Computed values

HSE06-D3(BJ)//r2SCAN+rVV10 predicts that the reaction HfCl4 → HfCl3* + Cl* at a full inhibitor layer of (dimethylamino)trimethylsilane (bound by SiMe3(NMe2) → SiC4H12N* + CH3*; 0.9 per nm²) on bare noncrystalline Al2O3 (1.11 nm² cell) (remark: not checked against measurements; an unconfirmed saddle; one patch of a glass that a learned potential made) has a transition-state energy referenced to the reactants at infinite separation of -1.83 eV, a barrier height measured from the adsorbed state of 0.85 eV and a ΔE‡ shift of the TS level by the inhibitor (inhibited − uninhibited, best site on each) of 0.96 eV. ωB97M-V//r2SCAN+rVV10 gives the reaction Mo(CO)6 → Mo(CO)5* + CO at a full inhibitor layer of butylphosphonic acid (bound by BuPO3H2 + OH* → PC4H10O3* + H2O; 3.4 per nm²), less one molecule per cell, on amorphous SiO2 film surface with an areal OH density of 4.1/nm² (1.45 nm² cell) (remark: not checked against measurements; from a constrained structure, not a true saddle; one patch of a glass that a learned potential made; the slab has a lower form) a transition-state energy referenced to the reactants at infinite separation of 1.11 eV, a barrier height measured from the adsorbed state of 2.10 eV and a ΔE‡ shift of the TS level by the inhibitor (inhibited − uninhibited, best site on each) of 0.89 eV. optB88-vdW//r2SCAN+rVV10 gives the reaction HfCp(OMe)3 → C8H13HfO3* + H* (by C-H scission; HfCp(OMe)3 = (cyclopentadienyl)trimethoxohafnium) at a full inhibitor layer of bis(dimethylamino)dimethylsilane (bound by SiMe2(NMe2)2 → SiC6H17N2* + ½ H2; 1.9 per nm²) on bare ruthenium(0001) (1.57 nm² cell) (remark: not checked against measurements; an unconfirmed saddle) a transition-state energy referenced to the reactants at infinite separation of 0.27 eV, a barrier height measured from the adsorbed state of 1.18 eV and a ΔE‡ shift of the TS level by the inhibitor (inhibited − uninhibited, best site on each) of 2.09 eV. ωB97M-V//r2SCAN+rVV10 predicts that the reaction O-H* + Hf(OtBu)4 → O-Hf(OtBu)3* + tBuOH (Hf(OtBu)4 = tetrakis(tert-butoxo)hafnium) at a full inhibitor layer of bis(dimethylamino)dimethylsilane (bound by SiMe2(NMe2)2 + H* → SiC4H12N* + C2H7N; 1.7 per nm²), less one molecule per cell, on amorphous HfO2 with 6.7 OH per nm² (1.19 nm² cell) (remark: not checked against measurements; one patch of a glass that a learned potential made) has a transition-state energy referenced to the reactants at infinite separation of -1.16 eV, a ΔE‡ shift of the TS level by the inhibitor (inhibited − uninhibited, best site on each) of 0.96 eV, a ΔE, separated reactants → adsorbed products of -1.67 eV and a reaction energy from the separated reactants to the separated products of -1.19 eV. optB88-vdW//r2SCAN+rVV10 gives the reaction HfCp(NMe2)3 → Hf(C5H5)(NMe2)2* + NMe2* (HfCp(NMe2)3 = (cyclopentadienyl)tris(dimethylamido)hafnium) at a full inhibitor layer of butylphosphonic acid (bound by BuPO3H2 → PC4H10O3* + ½ H2; 5.4 per nm²), less one molecule per cell, on bare tungsten(110) (1.48 nm² cell) (remark: not checked against measurements; a surface atom is drawn up, over an unknown barrier; from a constrained structure, not a true saddle; the inhibitors move aside, over an unknown barrier; the reference layer relaxed to a lower form) a transition-state energy referenced to the reactants at infinite separation of 8.58 eV, a barrier height measured from the adsorbed state of 9.38 eV and a ΔE‡ shift of the TS level by the inhibitor (inhibited − uninhibited, best site on each) of 10.82 eV. ωB97M-V//r2SCAN+rVV10 predicts that the reaction Co(CO)3(NO) → Co(CO)2(NO)* + CO on amorphous Si3N4 with 4.3 NH2 and 4.3 NH per nm² (1.16 nm² cell) (remark: r2SCAN+rVV10 missed its lab check on barriers; its edge-sharing tetrahedra may be unusually reactive; its electronic state is in doubt; one patch of a glass that a learned potential made; the slab has a lower form) has a transition-state energy referenced to the reactants at infinite separation of 0.37 eV. optB88-vdW//r2SCAN+rVV10 gives the reaction [C4H4N]* + Ru(EtCp)2 → EtCp* + [C4H4N]Ru(EtCp)* (Ru(EtCp)2 = bis(ethylcyclopentadienyl)ruthenium) at a full inhibitor layer of pyrrole (bound by pyrrole → C4H4N* + ½ H2; 3.9 per nm²) on pristine (100) surface of TiN (1.78 nm² cell) (remark: not checked against measurements; from a constrained structure, not a true saddle; the constraint may raise the top) a transition-state energy referenced to the reactants at infinite separation of 1.71 eV and a barrier height measured from the adsorbed state of 2.48 eV. PBE0-D3(BJ) on r2SCAN+rVV10 geometries predicts that the reaction Si-CH3 + H2O → Si-OH + CH4 of one molecule with one Si-CH3 bond in hydrogenated amorphous silicon carbon nitride (SiCN:H) with 39 at.% H (model composition Si36N22C28H54) (at one 1.87 Å bond picked for a low transition state, with the attacked Si bonded to 2 N and 2 C, and the leaving C to 3 H and 1 Si at angles of 109°, 110° and 114° to the bond) (remark: barely checked against measurements; the glass is a bond-switching model; probably about 0.2 eV too low, to judge by coupled cluster on molecules) has a transition state energy ETS (referenced to the free gas and pristine glass) of 1.47 eV and an Ea (from the molecule's lowest state next to the bond) of 2.00 eV. rev-vdW-DF2//r2SCAN+rVV10 predicts that the reaction AcOH → C2H3O* + O* + H* (in which further bonds part too; AcOH = acetic acid) on bare Mo(110) (1.12 nm² cell) (remark: r2SCAN+rVV10 missed its lab check on barriers) has a transition-state energy referenced to the reactants at infinite separation of -1.21 eV. HSE06-D3(BJ)//r2SCAN+rVV10 predicts that the reaction MoCl5 → MoCl4* + Cl* at a full inhibitor layer of butylphosphonic acid (bound by BuPO3H2 + OH* → PC4H10O3* + H2O; 1.4 per nm²) on amorphous WO3, OH coverage 4.1 nm⁻² (native WOx model) (1.46 nm² cell) (remark: not checked against measurements; from a constrained structure, not a true saddle; one patch of a glass that a learned potential made) has a transition-state energy referenced to the reactants at infinite separation of -0.80 eV, a barrier height measured from the adsorbed state of 0.45 eV and a ΔE‡ shift of the TS level by the inhibitor (inhibited − uninhibited, best site on each) of 0.15 eV.